rhombohedral In5Al2As4P3 (No. 160), shear strain of +2.25% between the [1-100] and [0001] directions / DFT-r2SCAN / strain energy 1.234 meV per atom / shear component of the stress tensor 0.689 GPa